First-principles data

Compound  System  Method  Remark  Result
free-standing (110) slab of polar orthorhombic (Pca21) HfO2 with 8 cation layers  polar axis: c, supercell: 2x1, adsorbates: none  r2SCAN+rVV10  not checked against measurements  effective coordination number in cation layer 1 from the surface, averaged over both faces 5.3; effective coordination number in cation layer 2 from the surface, averaged over both faces 6.7; effective coordination number in cation layer 3 from the surface, averaged over both faces 6.9; effective coordination number in cation layer 4 from the surface, averaged over both faces 6.8
slab model of the monoclinic ZrO2 (010) surface (P21/c, free-standing, 6 cation layers)  with 1 NH in place of 1 O per face in a 27 Å² surface unit cell  r2SCAN+rVV10  not checked against measurements  effective coordination number in cation layer 1 from the surface, averaged over both faces 5.4; effective coordination number in cation layer 2 from the surface, averaged over both faces 6.5; effective coordination number in cation layer 3 from the surface, averaged over both faces 6.6